DFT results

Within LDA, W3MoO12 [Cmmm] (+6.75% shear strain between [001] and [100]) is found to have an average distance from each atom to its closest neighbor of 1.891 Å, a shortest bond length from W to its first coordination sphere of 1.892 Å and a longest W–X distance (X = first-shell neighbor) of 1.901 Å.
A nanosheet of Ga2Se2Te (with the lattice vectors of Sb2Se2Te) was studied in PBE, where its average distance from each atom to its closest neighbor equals 2.741 Å, its thickness t measured between outermost atomic centres equals 5.924 Å and its mean distance between the gallium site and the 6 closest atoms equals 2.821 Å.
Cu7InO4 [C2/m, No. 12] ((001) plane strained biaxially by +2.25%, remaining dimensions unchanged) was studied in PBEsol, where its average distance from each atom to its closest neighbor equals 1.900 Å, its shortest bond length from Cu to its first coordination sphere equals 1.822 Å and its longest Cu–X distance (X = first-shell neighbor) equals 1.870 Å.
Within PBEsol, ordered Ba0.5Ca0.5ZrO3 [Imm2, No. 44] (with the lattice vectors of BaCaTi2O6) is found to have an average distance from each atom to its closest neighbor of 2.084 Å and a mean distance between the zirconium site and the 6 closest atoms of 2.029 Å.
BiY2SbO7 [Imma, No. 74] (under +1.8% shear between [001] and [010]) was studied in PBE, where its average distance from each atom to its closest neighbor equals 2.132 Å, its shortest bond length from Sb to its first coordination sphere equals 1.993 Å and its longest Sb–X distance (X = first-shell neighbor) equals 2.006 Å.
SnCd3Se2Te2 [C2/m] (on the lattice of SnGe3Se2Te2) was studied in r2SCAN, where its average distance from each atom to its closest neighbor equals 2.881 Å and its mean distance between the cadmium site and the 6 closest atoms equals 2.946 Å.
Within PBE+D3(BJ), SnGeS4 [P2/m] (+2.25% shear strain between [010] and [001]) is found to have an average distance from each atom to its closest neighbor of 2.453 Å, a shortest bond length from Sn to its first coordination sphere of 2.540 Å and a longest Sn–X distance (X = first-shell neighbor) of 2.571 Å.
A nanosheet of Mo4S3O5 was studied in PBEsol, where its average distance from each atom to its closest neighbor equals 2.103 Å, its thickness t measured between outermost atomic centres equals 3.362 Å, its a-axis length equals 5.834 Å, its b equals 10.04 Å and its d_avg (Mo site to first-shell neighbours) equals 2.036 Å.
ordered Zn0.5Hg0.5S0.5Te0.5 [Pmm2, No. 25] (under +1.5% shear between [100] and [001]) was studied in PBEsol, where its average distance from each atom to its closest neighbor equals 2.490 Å, its shortest bond length from S to its first coordination sphere equals 2.390 Å and its longest S–X distance (X = first-shell neighbor) equals 2.575 Å.
TaHfSi [Pnma, No. 62] (with the lattice vectors of HfMoSi) was studied in PBEsol, where its average distance from each atom to its closest neighbor equals 2.576 Å and its mean distance between the tantalum site and the 6 closest atoms equals 2.618 Å.
ordered Ba0.5Sr0.5RuO3 [Amm2, No. 38] ((010) plane strained biaxially by +1%, remaining dimensions unchanged) was studied in PBEsol, where its average distance from each atom to its closest neighbor equals 2.118 Å, its shortest bond length from Ru to its first coordination sphere equals 1.947 Å and its longest Ru–X distance (X = first-shell neighbor) equals 2.044 Å.
Within PBEsol, high tridymite (SiO2) (uniaxial ε_[1-100] = -3%, ε⊥ = 0) is found to have an average distance from each atom to its closest neighbor of 1.591 Å, a shortest bond length from Si to its first coordination sphere of 1.587 Å and a longest Si–X distance (X = first-shell neighbor) of 1.597 Å.
Within PBEsol, Ba2NiWO6 [Fm-3m] (+6.75% shear strain between [110] and [001]) is found to have an average distance from each atom to its closest neighbor of 2.116 Å, a shortest bond length from Ba to its first coordination sphere of 2.769 Å and a longest Ba–X distance (X = first-shell neighbor) of 2.908 Å.
GdAuSn [F-43m] (on the lattice of ScAuSn) was studied in PBEsol, where its average distance from each atom to its closest neighbor equals 2.780 Å and its mean distance between the gadolinium site and the 4 closest atoms equals 2.780 Å.
Within PBEsol, FeRuLu2Si2 [P-4m2, No. 115] (with the lattice vectors of Ce2RuFeSi2) is found to have an average distance from each atom to its closest neighbor of 2.552 Å and a mean distance between the lutetium site and the 10 closest atoms of 3.015 Å.
Sn2Ag3Au3 [Pmm2, No. 25] (uniaxial ε_[010] = +1.6%, ε⊥ = 0) was studied in PBEsol, where its average distance from each atom to its closest neighbor equals 2.904 Å, its shortest bond length from Ag to its first coordination sphere equals 2.851 Å and its longest Ag–X distance (X = first-shell neighbor) equals 3.087 Å.
GaNaSeTe [R3m, No. 160] (with the lattice vectors of InGaSeTe) was studied in PBE+D3(BJ), where its average distance from each atom to its closest neighbor equals 2.764 Å and its mean distance between the sodium site and the 4 closest atoms equals 2.909 Å.
Al6N5P [P3m1, No. 156] (with the lattice vectors of Ga6N5P) was studied in r2SCAN, where its average distance from each atom to its closest neighbor equals 1.974 Å and its d_avg (Al site to first-shell neighbours) equals 1.975 Å.
ZnCuSe2 [R3m, No. 160] ((0001) plane strained biaxially by +2%, remaining dimensions unchanged) was studied in r2SCAN, where its average distance from each atom to its closest neighbor equals 2.429 Å, its shortest bond length from Cu to its first coordination sphere equals 2.411 Å and its longest Cu–X distance (X = first-shell neighbor) equals 2.437 Å.
NbTiBa2Se6 [P-3m1, No. 164] (with the lattice vectors of Ba2TiNbS6) was studied in PBEsol, where its average distance from each atom to its closest neighbor equals 2.686 Å and its mean distance between the selenium site and the 2 closest atoms equals 2.528 Å.
Within PBEsol, NbHfSr2O6 [P4/mmm, No. 123] (with the lattice vectors of Ba2HfNbO6) is found to have an average distance from each atom to its closest neighbor of 2.218 Å and a mean distance between the strontium site and the 12 closest atoms of 2.910 Å.
Within PBE, Ga3YN4 [Pm, No. 6] (with the lattice vectors of InGa3N4) is found to have an average distance from each atom to its closest neighbor of 1.968 Å and a mean distance between the yttrium site and the 4 closest atoms of 2.185 Å.
Within PBEsol, a sheet of BiSbSe3 (+2.4% biaxial strain in its plane) is found to have an average distance from each atom to its closest neighbor of 2.846 Å, a thickness t measured between outermost atomic centres of 6.768 Å, a shortest bond length from Bi to its first coordination sphere of 2.870 Å and a longest Bi–X distance (X = first-shell neighbor) of 3.046 Å.
Within r2SCAN, ScN [Fm-3m] (on the lattice of InN) is found to have an average distance from each atom to its closest neighbor of 2.331 Å and a mean distance between the scandium site and the 6 closest atoms of 2.331 Å.